First-principles data

Compound  Space group  Theory  Remark  Result
Cs3PCl7  P4/mbm  r2SCAN+rVV10 shifted to the HSE06 gap  -  refractive index at long wavelengths 1.89; electronic permittivity 3.57; refractive index at 589 nm 1.90; birefringence at long wavelengths 0.121; birefringence at 589 nm 0.065; onset of direct absorption at 1 per μm 1.06 eV
ordered PtGe0.75Si0.25  Pm  DFT (r2SCAN)  -  nearest neighbours (Pt–Si) 2.39 Å; nearest neighbours (Pt–Ge) 2.48 Å
Mg3Ti2TaN6  C2/m  DFT (r2SCAN)  -  bulk modulus 221 GPa
CaLaMg2Sn2  P-3m1  DFT (r2SCAN)  -  mean interband ε2 from 800 to 2500 nm 19
HfZrGe2  Pmc21  DFT (r2SCAN)  -  resistivity times mean free path along worst axis 47.2 ×10⁻¹⁶ Ω m²
La2RuRh3  P63/mmc  DFT (r2SCAN)  -  mean interband ε2 from 800 to 2500 nm 53
neodymium triperchlorate  P6_3/m  hybrid DFT (HSE06)  4f levels left out  calculated band gap 7.01 eV
VRh2Cu  Pmmn  DFT (r2SCAN)  -  absorption of a small sphere in water (400 to 700 nm) 6.6 μm²/μm³; absorption of a small sphere in water (700 to 1350 nm) 2.5 μm²/μm³
Cs2AgCuBr4Cl2  I4/mmm  hybrid DFT (HSE06)  -  calculated band gap 0.35 eV
Sr2Ag2BiSb  P-6m2  r2SCAN+rVV10  -  bulk modulus 46 GPa
CaAg2US4  Cm  DFT (r2SCAN)  -  nearest neighbours (U–S) 2.65 Å; nearest neighbours (Ag–S) 2.73 Å; nearest neighbours (Ca–S) 2.73 Å
PrAuIn  P-62m  DFT (r2SCAN)  -  wavelength (dip in reflectance) 530 nm; reflectance (dip in reflectance) 51 %
Zn3PAt3  Pm  r2SCAN+rVV10  -  electron mass (at 20° from the normal to the ab plane) 0.13 m_e; electron mass (across that direction) 0.14 m_e
InGe2TaO8  I-4m2  DFT (r2SCAN)  -  distance to the next valence band 0.05 eV
Ca2Ir3AuGa4  P-4m2  DFT (r2SCAN)  -  electrons per atom (filled shells, Ga 4p) 2.3; band centre from the Fermi level (filled shells, Ga 4p) -3.61 eV
Hf2Pt9Sb  P4/mmm  DFT (r2SCAN)  -  permittivity at 633 nm (ε1) 17; permittivity at 633 nm (ε2) 31